Calculated properties

- trigonal Cd2Hg3ZnTe6 (P3m1), ordered P3m1 structure with 40% unlike-atom pairs: rSCAN (remark: doubtful: it includes the strain energy of another functional's geometry) relative energy vs. the P3m1 ordering with 20% heteroatomic pairs 0.935 meV per atom
- triclinic Sr5Sb3O12 (P-1), -0.8% [010] uniaxial strain: PBE cell parameter a 5.916 Å, cell parameter along the b axis 5.939 Å, c-axis lattice parameter 8.405 Å, volumetric mass density 5.597 g/cm^3, nearest-neighbor distance averaged over all atoms 2.145 Å, min. Sr–1NN distance 2.383 Å
- cubic KCdWNbO6 (F-43m): PET-OMat-S (machine-learned potential) Hill shear modulus 67.68 GPa, Young's modulus E in the Hill approximation 179.3 GPa, second-order elastic constant C11 303.8 GPa, second-order elastic constant C12 103.9 GPa, second-order elastic constant C44 51.89 GPa, isotropic Poisson ratio (VRH) 0.325
- tetragonal RuCuAl (I4mm): PBEsol DOS within ~0.2 eV of EF 0.976 states/eV per atom, mean Fermi velocity ⟨vF⟩ 2.947 10⁵ m/s